formula; space group; system; functional; result
Cu2CdSiSe4; Pmn2_1, #31; under uniaxial strain of +3% in the [010] direction, other dimensions fixed; DFT (r2SCAN); "E_strain 5.901 meV/atom; longitudinal stress in uniaxial tension (+) or compression (−) 2.747 GPa"
CuIn3Sb2Te2; P-4m2, #115; uniaxial strain ∥ [100]: -2%; PET-OMAD-S (machine-learned potential); "E_strain 2.072 meV/atom; longitudinal stress in uniaxial tension (+) or compression (−) -1.028 GPa"
3C-SiC; F-43m; +1.5% biaxial strain in the (110) plane; DFT (PBEsol); "E_strain 7.948 meV/atom; avg. in-plane stress (+ = tension) 8.024 GPa"
CdHOBr; P63mc; +3% biaxial strain in the (0001) plane; DFT (r2SCAN); "E_strain 8.655 meV/atom; avg. in-plane stress (+ = tension) 2.716 GPa"
ZrCuSn; P63mc; +1.5% biaxial strain in the (0001) plane; hybrid DFT (HSE06); "E_strain 6.139 meV/atom; avg. in-plane stress (+ = tension) 3.477 GPa"
Ba2Rh2Zn; R-3m; -1.6% biaxial strain in the (0001) plane; PET-OMat-S (machine-learned potential); "E_strain 5.223 meV/atom; avg. in-plane stress (+ = tension) -1.645 GPa"
CdZn2In2O6 (cadmium zinc indium oxide); R3m, #160; +3% (11-20) biaxial strain; r2SCAN+D3(BJ)-ATM; "E_strain 13.52 meV/atom; avg. in-plane stress (+ = tension) 5.466 GPa"
ordered Sc0.5Al0.5N; P-4m2, #115; +1% (110) biaxial strain; PET-MAD-S 1.6+D3(BJ) (machine-learned potential); "E_strain 1.478 meV/atom; avg. in-plane stress (+ = tension) 1.787 GPa"
SnSi7; P-4m2; +2.4% biaxial strain in the (001) plane, other dimensions held; DFT (PBEsol); "E_strain 14.41 meV/atom; avg. in-plane stress (+ = tension) 4.238 GPa"
ordered In0.75Al0.25P0.75As0.25; Amm2, #38; -2.4% (010) biaxial strain; DFT (PBEsol); "E_strain 11.87 meV/atom; avg. in-plane stress (+ = tension) -3.236 GPa"
MgInAlO4 (magnesium indium aluminum oxide); R3m, #160; uniaxial strain ∥ [0001]: +1%; DFT (r2SCAN); "E_strain 0.657 meV/atom; longitudinal stress in uniaxial tension (+) or compression (−) 2.107 GPa"
ordered BaS0.5Se0.5; R-3m, #166; uniaxial strain ∥ [0001]: -2.4%; DFT (r2SCAN); "E_strain 2.931 meV/atom; longitudinal stress in uniaxial tension (+) or compression (−) -1.051 GPa"